According to B3LYP-D4/C-PCM, the second intermediate in the aqueous cleavage of the Si-O bond of SiF3-OSi(NH2)3 (a cluster model of silicon oxynitride) by H3PO4 (3 further explicit waters, etchant at 1 mol/L, associative path; at this point: adduct) has an interatomic distance r(Si-O) for the bond to the departing group of 1.749 Å.

According to B3LYP-D4/C-PCM, the second saddle point along the aqueous acid-hydrolysis pathway for Si-O bond scission in SiF₃-OSi(OH)₃ by H₃O⁺ (SiO₂ cluster model) (1 further explicit water, etchant at 1 mol/L, associative path; at this point: 2 H transfers) has an interatomic distance r(Si-O) for the bond to the departing group of 1.772 Å and an imaginary frequency magnitude of 528 1/cm.

According to B3LYP-D4/C-PCM, the first transition state in the aqueous cleavage of the Si-O bond of Si(OH)2-O in the ring Si(OH)2O(SiH2O)2 (a cluster model of strained SiO2) by H2PO4⁻ (3 further explicit waters, etchant at 1 mol/L, associative path; at this point: Si-O forms) has an interatomic distance r(Si-O) for the bond to the departing group of 1.648 Å, an imaginary frequency magnitude of 109 1/cm, an internuclear distance of the nascent Si–O bond of 2.299 Å and an angle between the incoming and leaving groups at the reaction center of 79 degrees.

According to B3LYP-D4/C-PCM, the first transition state in the aqueous cleavage of the Si-O bond of Si(OSiH3)2(O⁻)-OSiH3 (a cluster model of SiO2 in an alkali) by F⁻ (3 further explicit waters, etchant at 1 mol/L, associative path; at this point: Si-F forms) (remark: continuum solvation is poor at so high a charge) has an interatomic distance r(Si-O) for the bond to the departing group of 1.740 Å, an imaginary frequency magnitude of 142 1/cm, an internuclear distance of the nascent Si–F bond of 2.091 Å and an angle between the incoming and leaving groups at the reaction center of 170 degrees.